DFT results

Task: estimate the HSE06 result for C on O's site in MgO [Fm-3m] (charge +3, spin 1/2, about Cs symmetry, nucleus: Mg with 5 O at 1.88 to 2.32 Å and 1 C at 1.97 Å, 1.97 Å from the atom with the most spin) (remark: this charge is never the stable one).
Answer: e²qQ/h for ²⁵Mg 9.81 MHz, quadrupole asymmetry parameter 0.52, Voronoi atomic spin population ρ 0.064 electrons, s-projected spin magnetization within the atom's PAW sphere 0.012 electrons, PAW-sphere p spin population of the atom 0.017 electrons and N<sub>d</sub>↑ − N<sub>d</sub>↓ in the atom's PAW sphere 0.011 electrons

Q: What does r2SCAN-D4//ωB97X-D3(BJ) give for gaseous TaFCl4 (name: tetrachlorofluorotantalum) (remark: not checked against measurements)?
A: The vertical ionisation energy (VIE) is 10.96 eV, the adiabatic ionization energy is 10.28 eV, the vertical EA is 1.65 eV, the EA_ad is 2.25 eV and the VDE of the anion is 2.57 eV.

Q: What does r2SCAN+rVV10 give for wurtzite AlN with B on 8.33% of the cation sites, with the dopants confined to every second basal plane (stress-free, Al44B4N48 cell, lowest unconstrained path found for polarization reversal in 48 formula units) (remark: not checked against measurements)?
A: The activation barrier for ferroelectric switching is 85.0 meV per formula unit.

Task: estimate the optB88-vdW//rev-vdW-DF2 result for BI<sub>3</sub> on the (111) surface of copper (remark: the same calculation in rev-vdW-DF2 missed its lab check; some starts fell apart, so it may be short-lived).
Answer: adsorption energy E<sub>ads</sub> (negative = bound) -1.84 eV and formation energy (gas-phase references: HI, BH<sub>3</sub>, H<sub>2</sub>) -3.53 eV

Task: estimate the PBEsol result for polar orthorhombic (Pca21) Hf0.5Zr0.5O2 with In on 18.8% of the cation sites and compensating vacancies on 4.69% of the O sites (stress-free, one quasi-random Hf13Zr13In6O61 cell, uniform polarization reversal with the polar and spacer layers swapping roles) (remark: not checked against measurements; the polar phase is strongly distorted; a more distorted form of the stress-free polar phase is lower).
Answer: activation barrier for ferroelectric switching 35.3 meV per formula unit, energy of the switched state referenced to the as-built state, dopants staying on the same sites 34.7 meV per formula unit and spontaneous polarisation along c, taken as half the switched charge 38.1 μC cm⁻²

Q: What does DD-PBE0 give for an interstitial O2 molecule in amorphous In-Ga-Zn oxide (In:Ga:Zn = 3:2:1) (at a site beside a void where it rests at charge 0 as a triplet O2 molecule, with O bonded to Zn at 2.36 Å, and O bonded to no metal) (remark: a learned potential made the glass; not checked against measurements, and a related check on crystals missed; one site in one model)?
A: The (0/-2) defect level below the bottom of the conduction band is 0.92 eV, the (0/-1) defect level below the bottom of the conduction band is 0.96 eV and the (-1/-2) defect level below the bottom of the conduction band is 0.88 eV.

Q: What does r2SCAN on HSE06 geometries give for a complex of B substituting for Si and H in an interstitial position (B<sub>Si</sub>–H<sub>i</sub>) in sinoite (disilicon dinitride oxide) (charge +1, spin 1/2, about C1 symmetry, nucleus: N with 1 B at 1.64 Å and 2 Si at 1.80 to 1.82 Å, with the most spin) (remark: in a test radical the isotropic part was over 25% off the all-electron value)?
A: The ¹⁴N Fermi contact hyperfine constant is 43.7 MHz and the ¹⁴N anisotropic hyperfine constant b (A∥ = a + 2b) is 32.4 MHz.

Q: What does ωB97M-V//ωB97X-D3(BJ) give for the process e⁻ + Mo(CO)4(NH3) → Mo(CO)3(NH3)⁻ + CO (DEA, gas phase) (remark: not checked against measurements)?
A: The 0 K thermochemical threshold energy is 0.84 eV.

Task: estimate the ωB97X-D3(BJ) (ωB97X-V for some structures) result for the reactant complex of the gas-phase oxidative addition MoCp(CO)(NO) + SiH2Cl2 → MoH(SiHCl2)Cp(CO)(NO) (singlet).
Answer: entropy relative to the separated reactants at 298 K and 1 bar -181.9 J/(mol K)

Task: estimate the LAK + Landauer transport result for the Σ97 (5 5 12)[1-10] symmetric tilt grain boundary in bcc Mo (remark: the same calculation in r2SCAN missed its lab check).
Answer: area-specific resistance 0.775 fΩ m², R̄ 47.4 % and areal Landauer conductance 0.6119 ×10¹⁵ S/m²

Task: estimate the ωB97M-V/SMD//B3LYP-D4 result for the aqueous cleavage of the Al-N bond of Al(OH)2(H2O)-NHAl(OH)2(H2O) (a cluster model of AlN) by Cl⁻ (3 further explicit waters, etchant at 1 mol/L, a path on which the metal first binds the new group) (remark: this method missed its lab check; in ωB97M-V/SMD it lies below a neighboring minimum, so is no barrier from that side; includes the metal's uptake of water; the metal may hold too few waters; forms with a further bridge, which can be much lower, were left out).
Answer: ΔG‡(TS1) vs. separated reactants (Al–Cl formation, 25 °C) 11.4 kJ mol⁻¹

Task: estimate the rev-vdW-DF2//r2SCAN+rVV10 result for the etch reaction MnCl2(s) + NH3(g) → MnCl2(NH3)(g) of bulk MnCl2 [R-3m] (remark: only r2SCAN+rVV10 has a lab check's verdict).
Answer: overall ΔE per removed atom 0.93 eV

Q: What does r2SCAN+rVV10//rev-vdW-DF2 give for SiBrI<sub>2</sub>* → SiI<sub>2</sub>* + Br* on the Si-terminated tetragonal WSi<sub>2</sub>(112) surface (remark: not checked against measurements; a pose with a barely broken bond is lower)?
A: The reaction energy with each species adsorbed separately is -0.61 eV.

Task: estimate the transition-state theory on r2SCAN+rVV10 with PBEsol's prefactor result for a single rhodium adatom on rhodium (111) with nickel on a quarter of the top-layer lattice sites (remark: not checked against measurements; functionals disagree on its spin; the added element's arrangement is assumed).
Answer: site-to-site jump frequency per path along the easiest direction at 25 °C 8.3e+07 s⁻¹, site-to-site jump frequency per path along the easiest direction at 100 °C 6.7e+08 s⁻¹, site-to-site jump frequency per path along the easiest direction at 250 °C 7.3e+09 s⁻¹ and site-to-site jump frequency per path along the easiest direction at 400 °C 2.7e+10 s⁻¹

Q: What does r2SCAN give for Mo substituting for Sc (Mo<sub>Sc</sub>) in bixbyite scandium oxide (on the 8a site with 6 O neighbours at a mean 2.12 Å) (remark: the spin is unsure)?
A: The μ_Mo in the PAW sphere at defect charge state q = +1 is 1.67 μB, the μ_Mo in the PAW sphere at defect charge state q = 0 is 2.48 μB and the μ_Mo in the PAW sphere at defect charge state q = -1 is 1.97 μB.

Task: estimate the PBE0-D3(BJ) result for the gas-phase reaction W(C2Me2)(CO)5 → W(CO)5 + butyne (C2Me2: 2-butyne, butyne: 2-butyne) (remark: this method missed its lab check).
Answer: bond dissociation enthalpy, ΔH_298 130.9 kJ mol⁻¹ and reaction entropy change at 298 K, 1 bar 159 J/(mol K)